DFT results

| crystal | method | Ta-N distance (new bond in the first product) [Å] | Ta-N Mayer bond order (new bond in the first product) | Hirshfeld charge on the Ta in the first product [e] | H-O distance (new bond in the second product) [Å] | H-O Mayer bond order (new bond in the second product) |
|---|---|---|---|---|---|---|
| gas-phase formation of Ta(CH₃O)(NH₂)₄ and CH₃OH from Ta(CH₃O)₂(NH₂)₃ and NH₃ by protonolysis | ωB97X-D3(BJ) | 2.01 | 1.13 | 0.76 | 0.96 | 0.98 |